Computed values

Task: estimate the LDA result for a sheet of BiSbSe2Te in R3m (2 layers).
Answer: conduction band minimum below the vacuum level 5.06 eV

Q: What does HSE06@PBE give for a 2D form of bulk Janus 3R-MoSSe (2 layers) (remark: doubtful)?
A: The conduction band minimum below the vacuum level is 3.21 eV.

Q: What does r2SCAN give for rhombohedral GaBSb2 (11-20) in R3m (6.0 Å film)?
A: The conduction band minimum below the vacuum level is 4.08 eV.

Q: What does PBE+D3(BJ) give for the (100) surface of θ-Al2O3 in C2/m (17.0 Å film)?
A: The conduction band minimum below the vacuum level is 2.21 eV.
When Al2O3 (phase not stated) is measured, the electron affinity is 1.35 eV.

Task: estimate the PBE result for orthorhombic SnMg2S3 (010) in Immm (11.0 Å film).
Answer: conduction band minimum below the vacuum level 2.99 eV

Q: What does PBE give for a thin film exposing the (110) face of cesium iodide (CsI) (about 10 Å thick, with K for the outermost Cs)?
A: The conduction band minimum below the vacuum level is 2.34 eV.

Q: What does PBEsol+D3 give for chalcopyrite zinc tin phosphide (110) (6.0 Å film)?
A: The conduction band minimum below the vacuum level is 5.11 eV.
In the lab, ZnSnP2 (chalcopyrite, I-42d) shows an electron affinity of 4.25 eV.

Q: What does PBE give for the (010) surface of Au2S3 in Fdd2 (10.8 Å film)?
A: The conduction band minimum below the vacuum level is 4.90 eV.